CrFe₅Al₄ [P4/mmm], neutral vacant aluminum site (VAl) (8-fold site), supercell size: 40 atoms by GGA-PBEsol → average nearest-neighbor outward relaxation at the defect site -0.172 Å, maximum host-atom displacement 0.217 Å
V₈Ni [I4/mmm], neutral vacant vanadium site (Va_V) (14-fold site), supercell size: 27 atoms by r²SCAN (remark: doubtful: the result may have an error that comes from the set-up or the analysis) → average nearest-neighbor outward relaxation at the defect site -0.026 Å
MgZn₅S₅Se [R3m], neutral zinc on the selenium site (ZnSe), supercell size: 48 atoms by HSE → average nearest-neighbor outward relaxation at the defect site 0.089 Å, maximum host-atom displacement 0.175 Å
La2PbI2 [R-3m], neutral I-on-Pb antisite, 35-atom cell by r2SCAN+D3(BJ) → average nearest-neighbor outward relaxation at the defect site 0.134 Å, maximum host-atom displacement 0.145 Å